Compound, Symmetry, Method, Remark, Formation energy [eV/atom]
AlWCo6, P4/mmm, GGA-PBEsol, doubtful: it includes the strain energy of another functional's geometry, -0.16